DFT results

melt-quenched amorphous InGaZnO<sub>4</sub> (quench rate 3 K/ps), O atom (bonded to 2 Ga and 1 Zn; 2.60 Å from the defect) at interstitial H (charge -1; as H on metal; nearest metals Ga at 1.7 Å, Zn at 1.8 Å, Ga at 2.5 Å, In at 2.9 Å and In at 3.2 Å) by DFT-r2SCAN (remark: such values missed their lab check; a learned potential made the glass; usually not the lowest form at this charge) → ¹⁷O quadrupolar coupling constant C_Q -3.16 MHz, quadrupole asymmetry parameter η 0.74